Calculated properties

AlCd₂CuTe₄ (I4̄2m), temperature: 300, grain: 50, mass of: Cd, mass: 200.6
functional: Boltzmann equation in r²SCAN+rVV10, with Cd's mass set to 200.6
mean phonon thermal conductivity κph for 50 nm grains at 300 K from the Boltzmann transport equation with r2SCAN force constants and an altered mass for one atomic species: 1.41 W/m·K